Calculated properties

| Compound | Symmetry | Theory | net magnetization [μB/atom] |
|---|---|---|---|
| Mg2 Pt3 Sc2 | I4/mmm | DFT-r2SCAN | 0.00 |
| Co2 Hf1 Zn1 | Fm$\bar{3}$m | DFT-r2SCAN | 0.00 |
| Cu3 Ga2 Ge5 Ni8 Zn1 | Pm | DFT-r2SCAN | 0.00 |
| F1 La23 O47 Tc1 | Pm | DFT-r2SCAN | 0.07 |
| BeSe | P63/mmc | DFT-HSE06 | 0.00 |
| Ag1 Au3 Cu4 | I4/mmm | DFT-r2SCAN | 0.00 |
| U3V2O11(SeO4)3 | C2 | r2SCAN+rVV10 | 0.00 |
| C1 La2 Re1 | P4/mbm | DFT-r2SCAN | 0.00 |
| Li1 O6 Ta1 W1 | R3 | DFT-r2SCAN | 0.00 |
| K3NaIr8Zn4Ge8 | P4mm | r2SCAN+rVV10 | 0.00 |
| GaPO4 | I-4 | DFT-HSE06 | 0.00 |
| O15 S2 Te3 | C2/c | r2SCAN+D4 | 0.00 |
| Cs2 Ge3 Pt4 Si1 | P$\bar{4}$m2 | DFT-r2SCAN | 0.00 |
| Ca4MgSn5F30 | P-1 | rev-vdW-DF2 | 0.00 |
| C1 In1 Zr2 | Cmcm | DFT-r2SCAN | 0.00 |
| In2 Ni2 O7 | Fd$\bar{3}$m | DFT-r2SCAN | 0.00 |